First-principles data

We ran GFN1-xTB (tight binding) on AlB₄N₅ [#82] (remark: without LO-TO splitting) and found that its highest phonon wavenumber at q = 0 (without LO–TO splitting) is 936 1/cm.

We ran mBEEF on Ag₃Pt [#221] (under biaxial strain of -1% in the (111) plane) and found that its electronic density of states near the Fermi level (within about 0.2 eV) is 0.300 states/eV per atom, its mean Fermi speed is 9.227 10⁵ m/s, its energy relative to the unstrained structure is 2.194 meV atom⁻¹ and its avg. in-plane stress (+ = tension) is -2.197 GPa.

We ran r²SCAN on Zn₂CdBeS₄ [#160] (under biaxial strain of +3% in the (0001) plane) and found that its cell length a is 3.901 Å, its cell length c is 37.20 Å, its ρ_calc is 3.865 g cm⁻³, its avg. NN distance rNN is 2.288 Å, its minimum first-shell coordination distance d_min of S is 2.075 Å and its distance from sulfur to the furthest atom in its first coordination sphere is 2.519 Å.

When D022 TaPd3 [I4/mmm] is calculated with EAM (force field), the lowest q = 0 optical phonon frequency ν_opt (minus sign if imaginary) is 98.14 1/cm.

When Pt₂SnS₄Se₂ [#156] (-3% [1-100] uniaxial strain) is calculated with r2SCAN+D3(BJ), the mean lateral strain ε_lat is 1.282 %.

We ran r2SCAN+rVV10 on Mo₂W₂Ge₃Si₅ [#99] and found that its electronic density of states near the Fermi level (within about 0.4 eV) is 0.131 states/eV per atom.

We ran r²SCAN on Rb2AgRhH6 [P-3m1] (-1.5% biaxial strain in the (0001) plane) (remark: without LO-TO splitting) and found that its highest phonon wavenumber at q = 0 (without LO–TO splitting) is 1834 1/cm.

When Pt₂Hf₃SSe₉ [#156] is calculated with HSE, the calculated Eg is 0.75 eV.

We ran SevenNet-l3i5 (machine-learned potential) on TiNbAl4 [Amm2] and found that its lowest q = 0 optical phonon frequency ν_opt (minus sign if imaginary) is 158.6 1/cm.

We ran r²SCAN on ordered Ge₀.₂₅Si₀.₇₅ [#63] and found that its polycrystalline transverse sound velocity is 4.591 km s⁻¹ and its elastic-constant Debye temperature TD is 550.0 K.

We ran HSE on NbTaHfC₂ [#5] and found that its V/N is 13.7 Å3/atom.

When AlCuCOCl₄ [#2] (-1% [100] uniaxial strain) is calculated with PET-OMat-S+D3(BJ) (machine-learned potential), the energy relative to the unstrained structure is 0.232 meV atom⁻¹ and the applied uniaxial stress (σ > 0 for tension) is -0.190 GPa.

We ran HSE on CsRb3Se2 [P-4m2] and found that its ΔHf is -1.16 eV per atom.

When GaN4 [P-1] is calculated with r²SCAN, the electronic density of states near the Fermi level (within about 0.4 eV) is 0.210 states/eV per atom.

We ran r²SCAN on CdN6 [C2] and found that its calculated Eg is 2.67 eV.

When Tl₂TeS₄ [#87] is calculated with DFT-LDA (remark: doubtful: it includes the strain energy of another functional's geometry), the ΔHf is -0.11 eV per atom.